DFT results

formula & symmetry & case & functional & workfunction [eV] \\
\hline
(100)-oriented Ta2WMn surface & Pmma, No. 51 & 8.9 Å thick film & HSE06 & 4.79 \\